Calculated properties

- Ag at the Σ7 (321)[-111] symmetric tilt grain boundary in fcc Cu, substituting for Cu 1.1 Å from the boundary plane, one solute atom per 0.96 nm²: r²SCAN (remark: this method missed its lab check) segregation energy ΔE_seg from a bulk Cu substitutional site (negative if bound) -0.28 eV